| crystal | symmetry | functional | volume per atom [Å3/atom] |
|---|---|---|---|
| monoclinic NaCl2 | No. 12 | r²SCAN | 25.1 |